## clean Si0.25Ge0.75(001)-2×1, band of the rock of SiH3 bonded to Si (2 modes per cell) at the reacting site after the step Si2H6(g) → Si2H5* + H* (at the two atoms of one dimer (bare Si and bare Si)), A_cell = 2.5 nm²
r2SCAN+rVV10 results
remark: the product may have lower forms
harmonic frequency ω of the band's lowest-frequency mode: 487 cm^-1
harmonic wave number of the uppermost mode in the band: 513 cm^-1

## fully passivated Ge(100)-2×1 with one OH on each dimer atom along one side of the row and one H on each along the other, band of the rock of CH3 bonded to N (mixed with the antisymmetric deformation of CH3 bonded to N; the highest in wavenumber of 3 such; 3 modes per cell) at the reacting site after the step O-H* + Hf(NMe2)4 → O-Hf(NMe2)3* + HNMe2, A_cell = 1.3 nm²
r2SCAN+rVV10 results
remark: the product may have lower forms
harmonic frequency ω of the band's lowest-frequency mode: 1265 cm^-1
harmonic wave number of the uppermost mode in the band: 1282 cm^-1
harmonic frequency (E ⊥ surface): 1282 cm^-1
ω_harm (E ∥ surface): 1275 cm^-1

## 4H-SiC(0001) slab with one H adsorbed on every first-layer Si atom, band of the bend of SiH bonded to three C (8 modes per cell) at the reacting site after the step Si-H* + MoO2Cl2 → Si-MoO2Cl* + HCl, A_cell = 1.0 nm²
r2SCAN+rVV10 results
remark: the product may have lower forms; less sure, as it couples to atoms that were held
harmonic frequency ω of the band's lowest-frequency mode: 766 cm^-1
harmonic wave number of the uppermost mode in the band: 828 cm^-1

## hydroxyl-terminated monoclinic HfO₂(1̄11) with 2.3 terminal and 2.3 bridged OH per nm² plus 2.3 coadsorbed H₂O per nm², band of the O-H stretch of hydrogen-bonded OH2 bonded to Hf (3 modes per cell), A_cell = 1.3 nm²
r2SCAN+rVV10 results
remark: such values missed their lab check in r2SCAN+rVV10
harmonic frequency ω of the band's lowest-frequency mode: 2874 cm^-1
harmonic wave number of the uppermost mode in the band: 2887 cm^-1

## amorphous SiO₂ surface carrying 4.1 × 10¹⁴ OH/cm², band of the symmetric C-H stretch of CH3 bonded to N (4 modes per cell) at the reacting site before the step O-H* + O-Hf(C5H5)(NMe2)2* → (O)2Hf(C5H5)(NMe2)* + HNMe2 (earlier: HfCp(NMe2)3 binds at O-H and loses NMe2 as HNMe2), A_cell = 1.5 nm²
r2SCAN+rVV10 results
remark: such values missed their lab check in r2SCAN+rVV10; one small patch, and a learned potential made the glass
harmonic frequency ω of the band's lowest-frequency mode: 2940 cm^-1
harmonic wave number of the uppermost mode in the band: 2962 cm^-1
harmonic frequency (E ⊥ surface): 2943 cm^-1
ω_harm (E ∥ surface): 2954 cm^-1

## bare silicon (001) surface with a 2×1 reconstruction, band of the bend of SiH bonded to Ge and two Si (2 modes per cell) at the reacting site after the step SiH2Cl2(g) → SiHCl2* + H* (at the two atoms of one dimer (bare Si and bare Ge)), A_cell = 2.4 nm²
r2SCAN+rVV10 results
remark: the product may have lower forms
harmonic frequency ω of the band's lowest-frequency mode: 601 cm^-1
harmonic wave number of the uppermost mode in the band: 622 cm^-1

## β-Si₃N₄(0001) surface terminated with 6.0 NH₂ and 6.0 NH per nm², band of the rock of CH3 bonded to N (the highest in wavenumber of 3 such; 3 modes per cell) at the reacting site after the step N-H* + Hf(NMe2)4 → N-Hf(NMe2)3* + HNMe2, A_cell = 1.5 nm²
r2SCAN+rVV10 results
remark: such values missed their lab check in r2SCAN+rVV10; the product may have lower forms
harmonic frequency ω of the band's lowest-frequency mode: 1251 cm^-1
harmonic wave number of the uppermost mode in the band: 1267 cm^-1
harmonic frequency (E ⊥ surface): 1265 cm^-1
ω_harm (E ∥ surface): 1258 cm^-1

## hydroxylated α-Al2O3(0001), with 15.3 bridging OH per nm², band of the antisymmetric C-H stretch of CH3 bonded to Si (6 modes per cell) at the reacting site after the step O-H* + SiMe3Cl → O-SiMe3* + HCl, 1.4 nm² cell
r2SCAN+rVV10 results
remark: such values missed their lab check in r2SCAN+rVV10; the product may have lower forms
harmonic frequency ω of the band's lowest-frequency mode: 3069 cm^-1
harmonic wave number of the uppermost mode in the band: 3121 cm^-1